First-principles data

Q: What does r²SCAN+rVV10 give for the reaction Ru(CO)3(tmm·H)* + H2 → RuH(CO)3(tmm·H)* + H* (with that H on an atom that held the fragment) on methylated amorphous SiO2 (a model of SiOCH), with 2.8 Si-CH3 and 1.4 OH per nm², carrying the product of O-H* + Ru(tmm)(CO)3 → O-Ru(CO)3(tmm·H)* (1.45 nm² cell) (remark: not checked against measurements; one patch of a glass that a learned potential made; the precursor's own reaction is doubtful; the reference surface relaxed to a lower form; the slab may have a lower form; the surface rearranged as it relaxed)?
A: The ΔE‡ relative to the separated reactants is 1.24 eV and the ΔE, separated reactants → adsorbed products is 0.18 eV.